Calculated properties

We ran HSE06 ΔSCF on r²SCAN+rVV10 geometries on a surface Si atom (bonded to Cl and 3 Si; 3.2 Å below the adsorbate-free surface's top heavy atom) beside intact adsorbed RuO4 on Cl-terminated Si(100)-(2×1) (one Cl per dimer atom) (at a coverage of 0.85/nm²) (remark: its lab check passed, but had no case like this; at best metastable, as a reacted form is lower; a bond of the surface opens) and found that its Si 2p3/2 binding energy (referenced to the vacuum level of the adsorbate-free surface, calibrated to one measured line) is 105.92 eV and its ΔE<sub>B</sub>(Si 2p3/2) relative to the substrate line is 0.85 eV.